Computed values

m-ZrO₂ (110) slab in vacuum (P21/c, 8 cation layers), each surface carrying 1 added HCl per 39 Å² by LDA on r2SCAN+rVV10 geometries (remark: not checked against measurements; sensitive to the arrangement of H) → magnitude of the difference between its faces' vacuum levels 0.00 eV
vacuum-separated HfO₂ (100) slab containing 6 cation planes and constructed from the non-centrosymmetric orthorhombic structure (space group Pca2_1), polar axis along c, 2 H₂O adsorbed on each surface per 25 Å² cell by r2SCAN+rVV10 (remark: not checked against measurements; sensitive to the arrangement of H) → magnitude of the difference between its faces' vacuum levels 0.01 eV, change in ionisation energy from the bare film (from the bulk band edge, mean of both faces) -1.81 eV
m-Hf₀.₅Zr₀.₅O₂ (-111) slab in vacuum (P21/c, 3 cation layers), 4 H₂O adsorbed on each side of the slab per 44 Å² cell, alternating Hf and Zr cation planes by PBEsol on r2SCAN+rVV10 geometries (remark: not checked against measurements; some molecules are loosely bound and turn easily; sensitive to the arrangement of H) → magnitude of the difference between its faces' vacuum levels 0.01 eV